1. KNa2NiO2 (I4/mmm): DFT-HSE06 (remark: doubtful) theoretical band gap 2.8 eV
2. Ti5Mo3Al4N4 (P3m1), Al-site Cd (site 1 of 4), 8.33% Cd: DFT-r2SCAN density of states within about 0.4 eV of the Fermi level 0.548 states/eV per atom
3. CaLaSi2 (Cmcm), (001) facet, 13.1 Å film: r2SCAN+D3(BJ) density of states within about 0.2 eV of the Fermi level 0.427 states/eV per atom
4. L12 PtNi3 (Pm-3m), Si substituting for Pt, 1 in 8: PET-OMat-S (machine-learned potential) substitution energy -1.0 eV
5. WFeCo2 (P4/mmm), Au substituting for Fe, 1 in 8: DFT-r2SCAN substitution energy 1.1 eV
6. CdSnPSb (Cc): PET-OMAD-S (machine-learned potential) formation energy 0.0 eV per atom
7. ordered ZnS0.2Se0.6Te0.2 (R3m), S-site As, 1 in 4: DFT (LDA) (remark: doubtful: it includes the strain energy of another functional's geometry) substitution energy 1.9 eV
8. B2 YIn (Pm-3m), Y-site Hf, 1 in 16: DFT-PBEsol substitution energy 1.3 eV
9. NbCu2 (I4/mmm), (100) surface, 6.8 Å film: DFT-HSE06 theoretical band gap 0.0 eV
10. LiBaGaP2 (C2/m), (100) facet, 21.6 Å film: DFT-r2SCAN electron affinity 2.6 eV
11. Sc3RhIn3Sn2 (P-62m), (10-10) facet, 6.3 Å film: DFT-r2SCAN mean distance to the nearest neighbour 2.784 Å, distance between the film's outermost nuclei 4.727 Å, shortest distance between two atoms 2.636 Å
12. Sc5SbTe5 (P-1), neutral Te vacancy (site 2 of 3), 33-atom cell: DFT-r2SCAN density of states within about 0.4 eV of the Fermi level 0.474 states/eV per atom
13. Ti2MoC2Si (P3m1), Si-site Ga (6-fold site), 1 in 8: DFT-PBEsol (remark: doubtful: the cells may differ in a second way, such as a distortion that only some of them made, so their differences needn't come from the stated change) substitution energy 0.1 eV
14. Hf6Al2N (Fm-3m), neutral N vacancy, 36-atom cell: HSE12s density of states within about 0.4 eV of the Fermi level 0.632 states/eV per atom
15. ScCu2Si (Cmcm), (001) facet, 12.6 Å film: DFT-PBEsol theoretical band gap 0.0 eV
16. GaAlSb2 (Pmm2), Sn substituting for Ga (site 3 of 3), 1 in 6: DFT-r2SCAN lattice constant a 4.419 Å, lattice constant b 4.396 Å, lattice constant c 18.54 Å, mean distance from the doped site to its 4 nearest neighbours 2.860 Å, change in volume per atom 2.890 %